Compound  Symmetry  Method  Lightness (L*)  Redness (a*)  b*  Chroma C*
FLaPRu  P4/nmm  r²SCAN  74  -5  10  12
Ba2Pd2Sn  C2/c  r²SCAN  76  -2  8  8
AlCo2Fe  P4/mmm  r²SCAN  81  -4  5  6
BaSr3Mg8  R3m  r²SCAN  88  0.00  19  19
NiAl2Si  Pnma  r²SCAN  83  -1  3  3
CuLaPt  P-6m2  r²SCAN  76  -3  -1  3
Co2O7Pd2  Fd-3m  r²SCAN+U  58  1  -16  16
AlRh4Sc2Zn  P4/mmm  r²SCAN  75  14  7  15
Sc6Au5  Immm  r²SCAN  68  14  9  17
Sc4Pt2CuAu  R-3m  r²SCAN  69  10  25  27
AlMnNiRu  F-43m  r²SCAN  79  3  7  7
Ni7Ga2Ge2  P-6m2  r²SCAN  76  2  11  11
Cu9La2Mg3  C222  r²SCAN  81  1  0.00  2
Sr3Au2Sb2  C2/m  r²SCAN+rVV10  65  1  -13  13
Sr7Ge3N2  Cmmm  r²SCAN  68  -1  1  2
InLa2Si2  P4/mbm  r²SCAN  79  -2  6  6
La4PS2Sn  P2/m  r²SCAN+rVV10  61  3  -3  4
AsMo  P-6m2  r²SCAN  74  0.00  -4  4
Sc3Cu2Ga2  Immm  r²SCAN  77  1  12  12
CoSi4  P3121  r²SCAN  79  0.00  -2  2
B4HfTa2  Immm  r²SCAN  77  -1  5  5
As2SiTi3Zr3  P-62m  r²SCAN  81  -1  21  21
Hf2Zn3Al  Fmmm  r²SCAN  74  1  4  4
BRh2Zn2  P4/mbm  r²SCAN  82  -3  9  10
B2Ir5Sc2Zn  P4/mbm  r²SCAN  76  0.00  1  1
GeMoV2  P4_2/mmc  r²SCAN  82  -1  2  3
Ba2Au3Sn  Imm2  r²SCAN  73  1  -2  2
Ga4La3Si6  P-3m1  r²SCAN  75  2  -2  3
Ga2Pt4Sr  P4_2/mnm  r²SCAN  79  -2  1  2
Ca2CuIrN2  Pmmm  r²SCAN  69  4  5  7
Sb2Sc6Se3Sn  C2/m  r²SCAN  69  1  3  3
Pd2Pt3Zn2  C2/m  r²SCAN  84  1  5  5